| crystal | symmetry | theory | average volume per atom [Å3/atom] |
|---|---|---|---|
| AlTa2N3 | #194 | r²SCAN | 10 |